First-principles data

## Sn/Mo(100) (single adatom)
PBEsol results
energy change on exchange with a surface atom: 0.562 eV

## Pt/Pd(100) (single adatom)
PBEsol results
energy change on exchange with a surface atom: -0.447 eV

## Y/Rh(110) (single adatom)
PBEsol results
energy change on exchange with a surface atom: -0.014 eV

## isolated Ta adatom on Au(111) under 3% biaxial compressive strain
r²SCAN+rVV10 results
remark: the adatom is only metastable, as it can enter the surface; the adatom is metastable, as it's lower once it enters or rearranges the surface; functionals disagree on its spin
energy change on exchange with a surface atom: -3.158 eV

## single Co adatom on the Ta(110) surface whose outermost layer is one-quarter Cr
PBEsol results
remark: functionals disagree on its spin; the added element's arrangement is assumed
energy change on exchange with a surface atom: 0.043 eV

## a single Co adatom on Ru(0001) with Ge in a quarter of its top layer
PBEsol results
remark: the added element's arrangement is assumed
energy change on exchange with a surface atom: -1.331 eV